First-principles data

Formula & Functional & Remark & n-type Schottky barrier height [eV] & p-type Schottky barrier height [eV] \\
\hline
cubic NdTe (100)/cubic Y2Ti2O7 (100) stack & r2SCAN+rVV10 with HSE06 band edges & this method failed a lab check: a barrier's change between two metals on one substrate; 4f levels left out & 0.338 & 4.16 \\
hexagonal PtSn (10-10)/cubic CaF2 (111) stack & r2SCAN+rVV10 with HSE06 band edges & this method failed a lab check: a barrier's change between two metals on one substrate & 3.58 & 5.92 \\
orthorhombic AuSn4 (010)/cubic ThNiSn (100) stack & r2SCAN+rVV10 with HSE06 band edges & this method failed a lab check: a barrier's change between two metals on one substrate & -0.177 & 0.409 \\
Fd-3m PrPt2(111) on P63/mmc InSe(0001) & r2SCAN+rVV10 with HSE06 band edges & this method failed a lab check: a barrier's change between two metals on one substrate; 4f levels left out & 0.774 & 0.348 \\
monolayer phosphorene on Hf(0001) & r2SCAN+rVV10 with HSE06 band edges & the sheet didn't stay whole; this method failed a lab check: a barrier's change between two contacts, against spectra & 0.800 & 0.717 \\
Fm-3m CoSi2(110) on Cm ScAl3N4(010) [wurtzite (11-20)], fit 2 & r2SCAN+rVV10 with HSE06 band edges & this method failed a lab check: a barrier's change between two metals on one substrate & 2.23 & 2.81 \\
Fm-3m TiN(100) on Fm-3m PrN(100) & r2SCAN+rVV10 with HSE06 band edges & this method failed a lab check: a barrier's change between two metals on one substrate; 4f levels left out & -0.468 & 0.886 \\
hexagonal Ti (10-10)/orthorhombic PbZrO3 (011) stack & r2SCAN+rVV10 with HSE06 band edges & this method failed a lab check: a barrier's change between two metals on one substrate & 0.748 & 2.79 \\